Calculated properties

[DFT (PBEsol)] HfV3O8 (space group Pmmm), +1.5% biaxial strain in the (001) plane: electronic DOS in a window of about ±0.4 eV centered on the Fermi energy = 0.567 states/eV per atom, degree of spin polarisation around EF = 96.47 %, highest spin moment of any atom = 1.050 μB, average in-plane stress (σxx + σyy)/2 (tensile > 0) = 7.958 GPa
[DFT (PBEsol)] Sc2CuGa8 (space group P4/mmm, no. 123), using the Lu2CuGa8 cell parameters: electronic DOS in a window of about ±0.4 eV centered on the Fermi energy = 0.392 states/eV per atom
[DFT (PBE)] Li2CoMn3O8 (space group R-3m), +3% uniaxial strain along [11-20] (remark: doubtful): electronic DOS in a window of about ±0.4 eV centered on the Fermi energy = 0.277 states/eV per atom, degree of spin polarisation around EF = -91.06 %
[DFT (LDA)] RhBi2 (space group P2_1/c, no. 14): electronic DOS in a window of about ±0.4 eV centered on the Fermi energy = 0.361 states/eV per atom